Simulation summary

α-aluminum oxide, Ta incorporated on the Al sublattice, charge +1, spin 1/2, about C1 symmetry, nucleus: Al with 6 O at 1.82 to 2.01 Å, 2.87 Å from the atom with the most spin
functional: r2SCAN on HSE06 geometries
quadrupole coupling eQVzz/h of ²⁷Al: -2.52 MHz
net spin on the atom (in its Voronoi cell): 0.005 electrons

wurtzite aluminum nitride (P63mc), Ge–vacancy complex (Ge_{Al}–V_{Al}), charge 0, spin 1, about C1 symmetry, nucleus: Al with 4 N at 1.87 to 1.89 Å, 1.87 Å from the atom with the most spin, the higher in isotropic coupling's size of 2 such
functional: hybrid DFT (HSE06)
quadrupole coupling eQVzz/h of ²⁷Al: -3.57 MHz
field-gradient asymmetry η: 0.68
net spin on the atom (in its Voronoi cell): -0.001 electrons
net s spin on the atom (in its PAW sphere): -0.003 electrons
net p spin on the atom (in its PAW sphere): -0.005 electrons
net d spin on the atom (in its PAW sphere): 0.004 electrons